m-HfO2(-111) surface, modified from bare by replacing O with 2 Cl (5.3 nm⁻²), recoil ejection of HfCl2 from the surface, kick along the outward normal to the group HfCl2 as a whole with ligands that it shared with its neighbours, which has 4 Hf-O and 2 Cl-Hf bonds to the surface and whose Hf lies 5.73 Å below the highest atom, 1.31 nm² cell at 0 K, one trajectory after a recoil of 19.99 eV, the departing fragment being the kicked atoms with any ligands that hung on them, less any that have broken away; r²SCAN molecular dynamics (remark: may be off, as the trajectory didn't conserve energy well); normal kinetic energy of the departing fragment at 14.58 fs: 17.34 eV; normal kinetic energy of the departing fragment at 29.61 fs: 13.67 eV; normal kinetic energy of the departing fragment at 45.84 fs: 10.85 eV; normal kinetic energy of the departing fragment at 63.32 fs: 8.98 eV; normal kinetic energy of the departing fragment at 81.05 fs: 7.32 eV; normal kinetic energy of the departing fragment at 105.89 fs: 4.76 eV